optB88-vdW gives Ge₂Pd₃Zr (Pmc2₁) a density of states within about 0.4 eV of the Fermi level of 0.570 states/eV per atom.
DFT-LDA gives P substituting for S (3-fold site) in Ag₂S₆SbV₃ (P31m) (1/18 substitution) a density of states within about 0.4 eV of the Fermi level of 0.576 states/eV per atom.
HSE gives W substituting for Hf (4-fold site) in CHf₃N₂Nb (I4mm) (1/15 substitution) a density of states within about 0.4 eV of the Fermi level of 0.314 states/eV per atom.
HSE gives As substituting for S in a sheet of tantalum disulfide (TaS₂) (1/24 substitution) (remark: doubtful: the cells may differ in a second way, such as a distortion that only some of them made, so their differences needn't come from the stated change) a density of states within about 0.4 eV of the Fermi level of 0.234 states/eV per atom.
DFT-LDA gives O₄VW (P4̄2₁m) a density of states within about 0.4 eV of the Fermi level of 0.421 states/eV per atom.
MS-PBEl predicts that neutral C in an interstitial position in CaY₈ (I4/mmm) (27 atoms/cell) has a density of states within about 0.4 eV of the Fermi level of 1.611 states/eV per atom.
vdW-DF-cx gives Bi₂La₈Sb₅Si (I4̄2d) (dopants on mutually distant sites) a density of states within about 0.4 eV of the Fermi level of 0.493 states/eV per atom.
r2SCAN+SOC predicts that Hg substituting for In (site 1 of 2) in In₃Pd₁₂Pt (P4/mmm) (1/6 substitution) has a density of states within about 0.4 eV of the Fermi level of 0.891 states/eV per atom.
r²SCAN predicts that Pt substituting for Al (6-fold site) in delta-Al₃Ni₂ (1/18 substitution) has a density of states within about 0.4 eV of the Fermi level of 0.360 states/eV per atom.
HSE gives Cu substituting for Au in Ag₂Au₃Sr (P6/mmm) (1/18 substitution) a density of states within about 0.4 eV of the Fermi level of 0.336 states/eV per atom.
BEEF-vdW predicts that Ag₅Au₅Sn₂ (C2/m) has a density of states within about 0.4 eV of the Fermi level of 0.283 states/eV per atom.
optB88-vdW gives I substituting for Te in AuHTe (P1̄) (1/12 substitution) a density of states within about 0.4 eV of the Fermi level of 0.136 states/eV per atom.